[GGA-PBEsol] Si4GeC3 [P3m1] (remark: doubtful: the cell and its end members may not have kept one structure): energy of mixing from SiC and SiGe in the P63mc structure = 235.1 meV/atom